DFT results

When randomly placed interstitial C atoms in CuAl2 (space group I4/mcm) (11.9 per 100 lattice sites) is calculated with GGA-PBEsol, the shortest distance from C to the nearest C is 3.14 Å, the shortest distance from C to the nearest Cu is 2.18 Å, the shortest distance from C to the nearest Al is 1.93 Å, the shortest distance from Cu to the nearest Cu is 2.38 Å, the shortest distance from Cu to the nearest Al is 2.32 Å and the shortest distance from Al to the nearest Al is 2.52 Å.

We ran DD-PBE0 on F on O's site in amorphous In-Ga-Zn oxide (In:Ga:Zn = 1:3:2) (at an O site originally bonded to Ga at 1.84 Å, Ga at 1.85 Å, Zn at 1.99 Å) (remark: a learned potential made the glass; not checked against measurements; one site in one model) and found that its reaction energy of filling the O vacancy (negative if favourable) (from ½F2, charge 0 when empty and +1 when filled, Fermi level at the conduction band minimum) is -3.21 eV and its reaction energy of filling the O vacancy (negative if favourable) (from ½F2, charge +2 when empty and +1 when filled, Fermi level at the conduction band minimum) is -5.16 eV.

We ran r2SCAN-D4//ωB97X-D3(BJ) on gas-phase negative ion formation via e⁻ + C3F6 → CF2CFCF2⁻ + F (parent molecule: hexafluoropropene) (remark: not checked against measurements) and found that its thermochemical threshold energy at 0 K is 3.64 eV.

We ran optB88-vdW//rev-vdW-DF2 on the reaction 2 Ni(Me-amd)2(g) + SiH4(g) → Ni2Si(s) + 4 CH3CHNCH3(g) + 4 HCN(g) + 4 H2(g) (Me-amd: N,N'-dimethylacetamidinate) (remark: this method missed its lab check, putting depositions too far uphill) and found that its electronic reaction energy is 4.02 eV, its reaction free energy with each gas at 1 bar (200 °C) is -3.17 eV, its reaction free energy with each gas at 1 bar (300 °C) is -4.45 eV and its reaction free energy with each gas at 1 bar (400 °C) is -5.74 eV.

When the gas-phase dissociative ionization e⁻ + InH2(OH) → InH(OH) + H⁺ + 2 e⁻ is calculated with r2SCAN-D4//ωB97X-D3(BJ) (remark: not checked against measurements), the thermochemical threshold energy at 0 K is 16.41 eV.

We ran rev-vdW-DF2 on r2SCAN+rVV10 geometries on one gold atom on an unsupported 1T-SnS2 monolayer with two sulfur vacancies, one on each side, at the closest possible distance (remark: the same calculation in r2SCAN+rVV10 missed its lab check) and found that its binding energy (at its deepest site, against the free atom, positive if bound) is 2.67 eV, its energy relative to the free atom (at the transition state for passing through) is -1.67 eV, its energy relative to an adatom on the pristine sheet (at its deepest site) is -0.87 eV and its energy relative to an adatom on the pristine sheet (at the transition state for passing through) is 0.13 eV.

When interstitial Ru in monoclinic HfO2 (space group P21/c) (charge +3, spin 1/2, about Ci symmetry, nucleus: Hf with 7 O at 2.03 to 2.28 Å and 1 Ru at 2.58 Å, 2.58 Å from the atom with the most spin, mean of 2 alike) is calculated with PBEsol on HSE06 geometries (remark: hardly checked against measurements for such a metal; the isotropic part lacks core polarization), the isotropic ¹⁷⁷Hf hyperfine coupling a is -3.29 MHz and the axial ¹⁷⁷Hf hyperfine coupling b (A∥ = a + 2b) is 0.25 MHz.

When a pair made of a Na dopant on a Zn site and H in an interstitial position in zincite (zinc oxide) (charge 0, Cs symmetry, atom: the defect's H, with 1 O as neighbours) is calculated with r2SCAN meta-GGA, the distance H···O (to the nearest acceptor that the O-H faces) is 2.17 Å, the distance O···O (to the nearest acceptor that the O-H faces) is 2.85 Å and the angle O-H···O (to the nearest acceptor that the O-H faces) is 126 degrees.

When an O atom (bonded to 1 Ga and 2 Zn; 3.47 Å from the defect) at an O vacancy (charge 0; the missing O was bonded to 1 In, 2 Ga and 1 Zn; nearest metals Zn at 1.7 Å, Ga at 1.8 Å, Ga at 1.9 Å, In at 2.5 Å and Zn at 3.7 Å) in amorphous InGaZnO4 of low density (5.24 g/cm³) is calculated with r2SCAN meta-GGA (remark: not checked against measurements; a learned potential made the glass; with the core hole its sign may differ), the initial-state O 1s binding-energy shift (relative to its element's mean in the defect-free film) is -0.08 eV and the initial-state O 1s binding-energy shift (relative to the same atom without the defect) is -0.15 eV.

We ran a collision-limit estimate on r2SCAN-D4//PBE0-D3(BJ) on the gas-phase reaction SbMe2(tBu) → SbMe2 + tBu (remark: not checked against measurements) and found that its log10 of an upper bound on the high-pressure rate constant in s⁻¹ (200 °C) is -0.3, its log10 of an upper bound on the high-pressure rate constant in s⁻¹ (300 °C) is 3.2 and its log10 of an upper bound on the high-pressure rate constant in s⁻¹ (400 °C) is 5.7.

When an extra Co atom in amorphous Si3N4 (charge +2, Fermi level at mid-gap, mean over cells' lowest sites) is calculated with r2SCAN+rVV10 on r2SCAN geometries (remark: not checked against measurements; a learned potential made the glass; the guest binds to a flaw of the glass in some cells), the solution energy (against bulk Co) is 2.34 eV and the solution energy (against a free Co atom) is -2.55 eV.

We ran RPBE on off-center H on Al's site in Al3Zr (space group I4/mmm) (the 4c Al site, D023 structure) (remark: not checked against measurements) and found that its formation energy relative to that of H's most stable site (extreme Al-rich limit, where a native defect costs no energy) is 1.58 eV, its formation energy relative to that of H's most stable site (extreme Zr-rich limit, where a native defect costs no energy) is 0.69 eV and its formation energy relative to that of H's most stable site (chemical potentials midway between their two extremes) is 1.09 eV.